* In2PdPt3 in #123: mBEEF DOS near E_F (about ±0.2 eV) 0.509 states/eV per atom
* Cu4KRbCl4I2 in #6: hybrid DFT (HSE06) calculated energy gap 3.46 eV
* VZr2S3Se3 in R3: rev-vdW-DF2 ΔE_f -1.26 eV/atom
* Ni2Ru3Mo in #38, +2% [100] uniaxial strain: DFT (r2SCAN) calculated energy gap 0.00 eV
* AlB2-type PuB2, +2% [0001] uniaxial strain: v2-sregTM (remark: not the ground state) DOS near E_F (about ±0.2 eV) 1.070 states/eV per atom, Fermi velocity averaged over the Fermi surface 2.000 10⁵ m/s, spin polarisation of the electronic states near the Fermi level 62.16 %, largest on-site spin moment 3.923 μ_B
* Cu4Zn2Pt in #160: PET-OMat-S (machine-learned potential) lowest Γ-point phonon frequency excluding acoustic modes (imaginary reported as negative) 33.81 cm-1
* Ru2Ag3NiIr in #8: hybrid DFT (HSE06) DOS near E_F (about ±0.2 eV) 0.366 states/eV per atom, spin polarisation of the electronic states near the Fermi level -11.54 %, largest on-site spin moment 2.086 μ_B
* Mg2AgO6I in R3, R3 order with 88% unlike pairs: DFT (r2SCAN) (remark: doubtful) ΔE_f -1.48 eV/atom